Calculated properties

Crystal	Case	Theory	Remark	Result
gaseous SbH2I	name: dihydridoiodoantimony	binary-encounter-Bethe (BEB) theory on G0W0 levels//ωB97X-D3(BJ)	this method missed its lab check	peak total electron-impact ionization cross section 11.6 Å²
gaseous Zn(NHtBu)2	name: bis(tert-butylamido)zinc	binary-encounter-Bethe (BEB) theory on G0W0 levels//ωB97X-D3(BJ)	this method missed its lab check	peak total electron-impact ionization cross section 31.3 Å²
gaseous IrCp(PMe3)	name: (cyclopentadienyl)(trimethylphosphine)iridium	binary-encounter-Bethe (BEB) theory on G0W0 levels//ωB97X-D3(BJ)	not checked against measurements	peak total electron-impact ionization cross section 36.1 Å²; electron energy at the peak of the ionization cross section 66 eV
gaseous GeCl(NH2)	name: amidochlorogermanium	binary-encounter-Bethe (BEB) theory on Hartree-Fock orbitals with an ωB97M-V threshold	this method missed its lab check	peak total electron-impact ionization cross section 9.14 Å²